## Ge2Si7C (space group R3m), (11-20) surface, 5.6 Å film
DFT-PBEsol results
density of states within about 0.2 eV of the Fermi level: 0.326 states/eV per atom

## InGaF6 (space group R-3), (11-20)-oriented surface, thickness t = 7.8 Å
DFT (r2SCAN) results
surface energy: 0.9 J/m²

## AgInSeTe (space group Cc)
LAK results
calculated band gap: 0.8 eV

## CrNi2 (space group I4/mmm), (001) surface, 16.0 Å film
hybrid DFT (HSE06) results
calculated band gap: 0.0 eV